r2SCAN+rVV10 predicts that rock salt AlN with Li on 4.17% of the cation sites and V on 4.17% of the cation sites (stress-free, one quasi-random Al44Li2V2N48 cell) has an average QTAIM atomic charge of Al of 2.54 e, an average QTAIM atomic charge of V of 2.06 e, an average QTAIM atomic charge of Li of 0.88 e and an average QTAIM atomic charge of N of -2.45 e.